crystal  space group  functional  remark  Ga4PBi3–Ga4PSb3 mixing energy (P-43m endmembers as reference) [meV atom⁻¹]
Ga4PBi2Sb  P-42m  DFT-HSE06  doubtful: it includes the strain energy of another functional's geometry  4.809